rhombohedral Sc4Pd2Zn (R-3m, #166) | r²SCAN | states at the Fermi level per eV per atom of its element (Sc 3d) 0.74 | states at the Fermi level per eV per atom of its element (Pd 4d) 0.098 | states at the Fermi level per eV per atom of its element (Zn 3d) 0.017
hexagonal Ta2Se3S (P-6m2, #187) | r2SCAN+rVV10 | states at the Fermi level per eV per atom of its element (Ta 5d) 0.94 | states at the Fermi level per eV per atom of its element (Se 4p) 0.13 | states at the Fermi level per eV per atom of its element (S 3p) 0.14